When Sc6Ir2O in P21/c is calculated with r2SCAN, the mean Bader basin volume (Sc) is 12.5 Å³, the mean Bader basin volume (Ir) is 37.6 Å³ and the mean Bader basin volume (O) is 12.6 Å³.
We ran r2SCAN on M'-type TmTaO$_4$ and found that its bulk modulus is 158 GPa.
When BaPd$_3$Sb in Imma, orthorhombic is calculated with r2SCAN, the plasma frequency is 2.76 eV, the rms Fermi velocity is 4.78 ×10⁵ m/s, the resistivity times mean free path is 32.8 ×10⁻¹⁶ Ω m², the lowest plasma frequency is 2.44 eV, the highest plasma frequency is 3.05 eV and the resistivity times mean free path along best axis is 28.8 ×10⁻¹⁶ Ω m².
We ran r2SCAN+rVV10 shifted to the HSE06 gap on C$_{16}$H$_{20}$MnN$_6$O$_8$ in P$\bar{1}$, triclinic and found that its refractive index at 589 nm (at 32° from a) is 1.53, its refractive index at 589 nm (at 52° from b) is 1.93 and its refractive index at 589 nm (at 44° from c) is 1.99.